DFT results

Calculations on CoRhSi4 in P4/mmm with PET-OMAD-S (machine-learned potential) yield a bulk elastic modulus of 171 GPa.
Calculations on AgBr₆Cu in P312 with GGA-PBEsol yield an average volume per atom of 24.1 A^3/atom.
Calculations on La₂NdPd₄Y in Cm with GGA-PBEsol yield a theoretical density of 8.301 g/cc, a ⟨dNN⟩ of 2.947 Å, a cell parameter a of 7.674 Å, a cell length b of 9.085 Å, a c-axis lattice parameter of 5.708 Å and a lattice parameter β (conventional cell) of 109.7 deg.
Calculations on Ti₃V in Cmcm with GGA-PBEsol yield a N(E) within ~0.2 eV of EF of 1.233 states/eV per atom.